Calculated properties

## amorphous 5:1:3 indium-gallium-zinc oxide, Zn atom (neighbours O at 1.90, 1.94, 1.99 and 2.04 Å; nearest metal Zn at 3.08 Å; 2.09 Å from the defect) at an O vacancy (charge +2; the missing O was bonded to 3 In and 1 Zn; nearest metals Zn at 2.1 Å, In at 2.5 Å, In at 2.6 Å, In at 2.8 Å and Zn at 3.1 Å)
HSE06 ΔSCF on r²SCAN geometries results
remark: not checked against measurements; a learned potential made the glass; includes a lasting rearrangement of the glass; without the cell's charged background, about 0.2 eV higher per unit of positive charge
core-level Zn 2p binding-energy shift (relative to its element's mean in the defect-free film): -0.63 eV

## amorphous In-Zn mixed oxide with a molar In-to-Zn ratio of 1:2, Zn atom (neighbours O at 1.89, 1.96 and 2.02 Å; H at 1.68 Å; nearest metal Zn at 2.73 Å; 1.68 Å from the defect) at an O vacancy holding one H (charge +1; as H on metal; the missing O was bonded to 1 In and 3 Zn; nearest metals Zn at 1.7 Å, In at 1.9 Å, Zn at 2.2 Å, Zn at 2.7 Å and In at 3.3 Å)
HSE06 ΔSCF on r²SCAN geometries results
remark: not checked against measurements; a learned potential made the glass; without the cell's charged background, about 0.2 eV higher per unit of positive charge
core-level Zn 2p binding-energy shift (relative to its element's mean in the defect-free film): 0.67 eV

## amorphous 2:1:3 indium-gallium-zinc oxide, Zn atom (neighbours O at 1.94, 2.01 and 2.03 Å; H at 1.55 Å; nearest metal In at 2.91 Å; 1.55 Å from the defect) at interstitial H (charge -1; as H on metal; nearest metals Zn at 1.5 Å, Zn at 1.8 Å, Zn at 1.9 Å, Zn at 2.9 Å and Zn at 3.4 Å)
LAK ΔSCF on r²SCAN geometries results
remark: not checked against measurements; a learned potential made the glass; usually not the lowest form at this charge; includes a lasting rearrangement of the glass; without the cell's charged background, about 0.2 eV higher per unit of positive charge
core-level Zn 2p binding-energy shift (relative to its element's mean in the defect-free film): -0.04 eV

## amorphous 2:1:2 indium-gallium-zinc oxide, metal with a share of the trapped electrons at an O vacancy holding one H (charge -1; with two electrons trapped on metals)
LAK ΔSCF on r²SCAN geometries results
remark: not checked against measurements; a learned potential made the glass; without the cell's charged background, about 0.2 eV higher per unit of positive charge; most sites may ionize in a larger cell; some sites include a lasting rearrangement of the glass; most sites are probably less stable than at charge +1
core-level Zn 2p binding-energy shift (relative to its element's mean in the defect-free film, mean over 5 sites where that is Zn): -0.05 eV
core-level Zn 2p binding-energy shift (relative to its element's mean in the defect-free film, lowest of 5 sites where that is Zn): -0.50 eV
core-level Zn 2p binding-energy shift (relative to its element's mean in the defect-free film, highest of 5 sites where that is Zn): 0.38 eV

## amorphous Ga-Zn oxide (Ga:Zn = 5:1), Zn atom (neighbours O at 1.88, 1.91 and 2.03 Å; nearest metal Ga at 3.14 Å; 2.59 Å from the defect) at an O vacancy (charge +2; the missing O was bonded to 2 Ga and 1 Zn; nearest metals Ga at 2.1 Å, Ga at 2.5 Å, Zn at 2.6 Å, Ga at 2.9 Å and Ga at 3.3 Å)
r²SCAN ΔSCF results
remark: not checked against measurements; a learned potential made the glass; includes a lasting rearrangement of the glass; without the cell's charged background, about 0.2 eV higher per unit of positive charge
core-level Zn 2p binding-energy shift (relative to its element's mean in the defect-free film): 0.79 eV

## amorphous Ga-Zn mixed oxide with a molar Ga-to-Zn ratio of 1:1, Zn atom (with a share of the trapped electrons; neighbours O at 1.92, 2.05 and 2.29 Å; nearest metal Ga at 2.33 Å; 4.18 Å from the defect) at interstitial H (charge -1; as a hydroxyl; nearest metals Zn at 2.4 Å, Zn at 2.4 Å, Zn at 2.5 Å, Zn at 2.6 Å and Ga at 2.7 Å)
LAK ΔSCF on r²SCAN geometries results
remark: not checked against measurements; a learned potential made the glass; metals trap two of the electrons; includes a lasting rearrangement of the glass; without the cell's charged background, about 0.2 eV higher per unit of positive charge
core-level Zn 2p binding-energy shift (relative to its element's mean in the defect-free film): -0.13 eV

## amorphous In-Ga-Zn oxide (In:Ga:Zn = 5:1:6), Zn atom (neighbours O at 1.84, 1.88 and 1.89 Å; nearest metal Zn at 2.94 Å; 2.34 Å from the defect) at an O vacancy (charge +2; the missing O was bonded to 1 In and 3 Zn; nearest metals Zn at 2.2 Å, In at 2.3 Å, Zn at 2.3 Å, Zn at 2.9 Å and Zn at 3.7 Å)
LAK ΔSCF on r²SCAN geometries results
remark: not checked against measurements; a learned potential made the glass; includes a lasting rearrangement of the glass; without the cell's charged background, about 0.2 eV higher per unit of positive charge
core-level Zn 2p binding-energy shift (relative to its element's mean in the defect-free film): 0.94 eV

## amorphous 1:4:1 indium-gallium-zinc oxide, Zn atom (neighbours O at 1.88, 1.97, 2.01 and 2.09 Å; nearest metal Zn at 2.83 Å), quenched sample no. 4, free of defects
LAK ΔSCF on r²SCAN geometries results
remark: not checked against measurements; a learned potential made the glass
core-level Zn 2p binding-energy shift (relative to its element's mean in the defect-free film): -0.10 eV

## a-Al₂O₃ on a-In₃GaZn₂O₈, Zn atom (bonded to 2 O at 1.93 to 1.96 Å, 1 Zn at 2.57 Å and 1 Al at 2.64 Å; 1.7 Å from the defect's centre; 0.7 Å into the amorphous In3GaZn2O8 from the interface) at an O vacancy (charge 0; 0.4 Å into the amorphous Al2O3 from the interface) in a stack
PBEsol ΔSCF on HSE06 geometries results
remark: atoms' shifts narrowly missed their lab check; one small model of the interface
core-level Zn 2p binding-energy shift (relative to the same atom without the defect): 0.11 eV
initial-state part of the Zn 2p shift (relative to the same atom without the defect): 0.85 eV
final-state (screening) part of the Zn 2p shift (relative to the same atom without the defect): -0.74 eV

## amorphous 2:1:1 indium-gallium-zinc oxide, Zn atom (neighbours O at 1.99, 2.02, 2.04, 2.05 and 2.15 Å; nearest metal Ga at 2.75 Å), quenched sample no. 8, free of defects
HSE06 ΔSCF on r²SCAN geometries results
remark: not checked against measurements; a learned potential made the glass
core-level Zn 2p binding-energy shift (relative to its element's mean in the defect-free film): -0.57 eV

## amorphous In-Zn mixed oxide with a molar In-to-Zn ratio of 2:1, Zn atom (neighbours O at 1.95, 2.04, 2.05, 2.11 and 2.45 Å; H at 1.97 Å; nearest metal Zn at 2.72 Å; 1.97 Å from the defect) at interstitial H (charge -1; as H on metal; nearest metals Zn at 2.0 Å, In at 2.0 Å, Zn at 2.0 Å, Zn at 2.3 Å and Zn at 3.1 Å)
r²SCAN ΔSCF results
remark: not checked against measurements; a learned potential made the glass; it may ionize in a larger cell; usually not the lowest form at this charge; without the cell's charged background, about 0.2 eV higher per unit of positive charge
core-level Zn 2p binding-energy shift (relative to its element's mean in the defect-free film): -0.24 eV

## amorphous 1:1:2 indium-gallium-zinc oxide, Zn atom (neighbours O at 1.89, 1.98, 2.04 and 2.07 Å; nearest metal Ga at 2.70 Å; 3.66 Å from the defect) at an O vacancy (charge +2; the missing O was bonded to 2 In and 1 Ga; nearest metals In at 2.3 Å, In at 2.3 Å, Ga at 3.2 Å, Ga at 3.3 Å and Ga at 3.3 Å)
r²SCAN ΔSCF results
remark: not checked against measurements; a learned potential made the glass; includes a lasting rearrangement of the glass; without the cell's charged background, about 0.2 eV higher per unit of positive charge
core-level Zn 2p binding-energy shift (relative to its element's mean in the defect-free film): -0.14 eV